DFT results

Crystal	Space group	System	expt.	Functional	Result
β-InSe	P63/mmc	neutral Li interstitial, 32-atom cell	-	r2SCAN+D3(BJ)	largest displacement of a host atom 0.076 Å
TlInBr3	R3	Hg substituting for In (site 2 of 2), 1 in 6	-	DD-r2SCANH	calculated maximum bandgap in the neighbourhood of the Fermi energy 0.484 eV; calculated HOMO-LUMO gap 0.000 eV
Ti2AlC	R3m	-	Ti2AlC (MAX phase, P63/mmc): band gap = 0 eV (a metal, no gap)	LDA	calculated E_gap 0.00 eV
Hf2TiPt2Ni2As4	Pm	-	-	r2SCAN+rVV10	DOS within ~0.4 eV of EF 0.322 states/eV per atom
Ti3C2Si	P63/mmc	La substituting for Ti (6-fold site), 5.56% La	-	GGA-PBEsol	DOS within ~0.4 eV of EF 0.313 states/eV per atom
Cu3SbTe4	I-42m	Cu_Sb⁰, periodic cell with 40 atoms	-	r2SCAN+SOC	DOS within ~0.4 eV of EF 0.432 states/eV per atom
SrMg2F6	P-31m	-	-	HSE	calculated E_gap 9.37 eV
(110)-oriented Ti2FePtSb2 surface	I-42d	t_film = 8.5 Å	-	vdW-DF3-opt2	EA 4.38 eV